Computed values

LDA run on BiSb3Se6 (R3m, no. 160) finished: elastic constant C44 = 36.31 GPa
PBEsol run on Hg5S4Se (I-4m2, no. 119) (remark: doubtful) finished: elastic constant C44 = 22.75 GPa, Poisson's ratio (Hill average) = 0.382, longitudinal speed of sound in a polycrystal = 3.189 km/s, transverse speed of sound in a polycrystal = 1.393 km/s, elastic Debye temperature = 157.7 K